DFT results

| formula | symmetry | system | method | remark | result |
|---|---|---|---|---|---|
| Ba2BiAlO6 | Fm-3m | - | DFT-r2SCAN | - | net magnetization 0.00 Bohr magnetons per atom |
| LaTiN2 | Pmmn | - | DFT-r2SCAN | - | net magnetization 0.00 Bohr magnetons per atom |
| (01-12) ZnInAsTe surface | R3m | - | r²SCAN+rVV10 | may be polar | surface energy 0.76 J/m2 |
| (10-10) Fe7Ga5Al19 surface | R-3 | NSP calculation | DFT-r2SCAN | perhaps lowered by a distortion | surface energy 1.57 J/m2 |